Calculations on the gas-phase dissociative electron attachment e⁻ + Si(OH)(OEt)2 → Si(OEt)2 + OH⁻ with PBE0-D3(BJ)//ωB97X-D3(BJ) (remark: not checked against measurements) yield a thermodynamic energy threshold E_thr at 0 K of 1.82 eV.
With r2SCAN-D4//ωB97X-D3(BJ), we obtain for the process e⁻ + InF3(C2H4) → InF3⁻ + C2H4 (DEA, gas phase) (remark: not checked against measurements) a thermodynamic energy threshold E_thr at 0 K of -1.76 eV.
With ωB97M-V//ωB97X-D3(BJ), we obtain for the gas-phase ion-pair formation e⁻ + Si(OMe)3(O2CH) → Si(OMe)3⁺ + O2CH⁻ + e⁻ (remark: not checked against measurements) a thermodynamic energy threshold E_thr at 0 K of 8.07 eV.
Calculations on the gas-phase dissociative electron attachment e⁻ + WCl5(SMe) → WCl5 + SMe⁻ with ωB97M-V//ωB97X-D3(BJ) (remark: not checked against measurements; far from the other functionals) yield a thermodynamic energy threshold E_thr at 0 K of -0.66 eV.
Calculations on the gas-phase dissociative electron attachment e⁻ + BH(OEt) → BH⁻ + OEt with r2SCAN-D4//ωB97X-D3(BJ) (remark: not checked against measurements; a structure keeps a stray imaginary mode) yield a thermodynamic energy threshold E_thr at 0 K of 4.84 eV.
With r2SCAN-D4//ωB97X-D3(BJ), we obtain for the gas-phase dissociative ionization e⁻ + CHF2CH2 → CHF2⁺ + CH2 + 2 e⁻ (parent molecule: 2,2-difluoroethyl radical) (remark: not checked against measurements) a thermodynamic energy threshold E_thr at 0 K of 12.98 eV.
With PBE0-D3(BJ)//ωB97X-D3(BJ), we obtain for the gas-phase dissociative ionization e⁻ + YH(OMe)2 → YH(OMe) + OCH3⁺ (rearranged) + 2 e⁻ (remark: not checked against measurements) a thermodynamic energy threshold E_thr at 0 K of 12.06 eV.
With PBE0-D3(BJ)//ωB97X-D3(BJ), we obtain for the electron-attachment-induced cleavage of vapor-phase GeH2I2 into neutral GeH2I and the atomic iodine anion (remark: not checked against measurements) a thermodynamic energy threshold E_thr at 0 K of -0.25 eV.
With B2GP-PLYP-D3(BJ)//ωB97X-D3(BJ), we obtain for the gas-phase dissociative electron attachment e⁻ + ScCl2(SMe) → ScCl(SMe) + Cl⁻ (remark: not checked against measurements; an electronic state is unsure) a thermodynamic energy threshold E_thr at 0 K of 1.99 eV.
Calculations on the gas-phase dissociative ionization e⁻ + BMeCl → BMe + Cl⁺ + 2 e⁻ with CCSD(T)//ωB97X-D3(BJ) (remark: not checked against measurements) yield a thermodynamic energy threshold E_thr at 0 K of 16.83 eV.
With CCSD(T)//ωB97X-D3(BJ), we obtain for the gas-phase dissociative electron attachment e⁻ + AlMe(nBu) → AlMe + nBu⁻ (remark: not checked against measurements) a thermodynamic energy threshold E_thr at 0 K of 1.62 eV.
Calculations on the gas-phase dissociative ionization e⁻ + MoCl3(OEt) → MoCl3 + OEt⁺ (rearranged) + 2 e⁻ with r2SCAN-D4//ωB97X-D3(BJ) (remark: not checked against measurements) yield a thermodynamic energy threshold E_thr at 0 K of 9.79 eV.
With B2GP-PLYP-D3(BJ)//ωB97X-D3(BJ), we obtain for the dissociative attachment process e + SO2Cl2 → Cl + SO2Cl⁻ in the gas phase (remark: not checked against measurements) a thermodynamic energy threshold E_thr at 0 K of -1.70 eV.
Calculations on the gas-phase dissociative ionization e⁻ + c-C5HF7 → C5HF6⁺ (SMILES F[C]1C(F)=CC(F)(F)C1(F)F) + F + 2 e⁻ (parent molecule: 1,3,3,4,4,5,5-heptafluorocyclopentene) with r2SCAN-D4//ωB97X-D3(BJ) yield a thermodynamic energy threshold E_thr at 0 K of 13.19 eV.
With PBE0-D3(BJ)//ωB97X-D3(BJ), we obtain for the gas-phase ion-pair formation e⁻ + OCH2CF3 → CF3CH2⁺ (rearranged) + O⁻ + e⁻ (parent molecule: 2,2,2-trifluoroethoxyl radical) (remark: not checked against measurements) a thermodynamic energy threshold E_thr at 0 K of 11.49 eV.
With CCSD(T)//ωB97X-D3(BJ), we obtain for the gas-phase dissociative electron attachment e⁻ + InMe2(OH) → InMe(OH) + CH3⁻ (remark: not checked against measurements) a thermodynamic energy threshold E_thr at 0 K of 2.59 eV.